Simulation summary

1. C3 Sc2 Ti4 (C2/m, monoclinic), at the lattice parameters of Zr$_4$Sc$_2$C$_3$: r2SCAN (remark: without LO-TO splitting) highest-frequency Γ mode without LO–TO splitting 524 cm⁻¹
2. Al1 Ru2 Si1 (Fm-3m, cubic), +0.5% [110] uniaxial strain: HSE06 (remark: without LO-TO splitting) highest-frequency Γ mode without LO–TO splitting 364 cm⁻¹
3. Ti2Ni (I4/mmm), +2.4% biaxial strain in the (001) plane, other dimensions held: PBEsol lowest ω$_{opt}$(Γ) (< 0 if imaginary) 161.8 cm⁻¹
4. ScNiAl2 (P4/mmm): WC (remark: doubtful: it includes the strain energy of another functional's geometry) enthalpy of mixing ΔH$_{mix}$ from the Pm-3m end members ScAl and NiAl 129.1 meV per atom
5. Se3 Ti1 (Cmcm, orthorhombic), at the lattice parameters of TiS$_3$: rVV10 electronic DOS in a window of about ±0.2 eV centered on the Fermi energy 0.278 states/eV per atom
6. Cu3 Se3 Ta1 Te1 (R3m, rhombohedral): PET-OMAD-S+D3(BJ) (machine-learned potential) (remark: without LO-TO splitting) highest-frequency Γ mode without LO–TO splitting 274 cm⁻¹
7. CdAs2 (I4122), +1.6% uniaxial strain along [001]: PET-OMAD-S (machine-learned potential) volume per atom 24.8 Å³ per atom
8. Au1 Ni1 Ti4 (P4/mmm, tetragonal): LDA (remark: without LO-TO splitting) highest-frequency Γ mode without LO–TO splitting 331 cm⁻¹